Computed values

Task: estimate the r2SCAN result for a nanosheet of Cl6 Ga1 Ti1 (R3) (2 monolayers).
Answer: largest local magnetic moment (spin contribution) 0.768 Bohr magnetons

Q: What does WC give for the (010) face of Al2 Ga1 P3 (Imm2) (t_film = 11.6 Å)?
A: The conduction band minimum below the vacuum level is 4.38 eV.

Task: estimate the PBEsol result for the (11-20) face of MgGeO3 ilmenite (t_film = 9.9 Å).
Answer: E_vac − E_VBM 6.95 eV

Task: estimate the r2SCAN result for Ge1 O6 Ti2 (C2).
Answer: cell volume per atom 16.4 Å³ per atom

Task: estimate the PBE result for Al5 As2 N3 (I-4m2) (remark: doubtful).
Answer: electronic density of states near the Fermi level (within about 0.2 eV) 0.047 states/eV per atom

Q: What does PET-OMat-S (machine-learned potential) give for neutral hydrogen at an interstitial site in Ge1 O4 Si1 (Cmmm) (relative to the pure elements, supercell of 24 atoms)?
A: The energy of formation is 1.52 eV.

Q: What does PET-OMat-S (machine-learned potential) give for Hf1 Pt1 S4 (P2/m) (remark: doubtful: it includes the strain energy of another functional's geometry)?
A: The E_form is -0.88 eV per atom.

Task: estimate the PBEsol result for the (11-20) face of As1 In3 Sb2 (P3m1) (t_film = 9.0 Å).
Answer: conduction band minimum below the vacuum level 3.96 eV

Task: estimate the r2SCAN result for the (110) face of Cd1 Na2 Si1 (F-43m) (t_film = 12.3 Å) (remark: doubtful).
Answer: electronic density of states near the Fermi level (within about 0.2 eV) 0.033 states/eV per atom

Task: estimate the PBE result for the (11-20) face of Co1 Ni1 Si3 V1 (R3m) (t_film = 3.8 Å) (remark: doubtful: it includes the strain energy of another functional's geometry).
Answer: surface formation energy 1.98 J/m2

Q: What does PBEsol give for Al1 Ti1 (P-6m2)?
A: The electronic density of states near the Fermi level (within about 0.2 eV) is 1.285 states/eV per atom and the Fermi velocity averaged over the Fermi surface is 2.906 10⁵ m/s.

Task: estimate the PBEsol result for substitutional tungsten on the zirconium site in O1 Zr3 (P6322) (1 in every 18 substituted).
Answer: length of lattice vector a 5.549 angstrom, unit cell dimension c 5.138 angstrom, avg. dopant–NN distance (2 neighbors) 2.168 angstrom and ΔV_atom/V_atom -1.806 %